Calculations on NaLi3C2O6 [#12] (external pressure of 8 GPa) with PBE+D3 yield a theoretical band gap of 4.43 eV.